RPBE at r2SCAN's lattice gives the C_{As}-Te_{As} complex in zincblende aluminium arsenide (charge state 0, Cs symmetry) (remark: further local modes may be missing) a ⟨d(C–Al)⟩ (defect C, 4 neighbors, 64-site cell, 1 k-point) of 2.016 Å.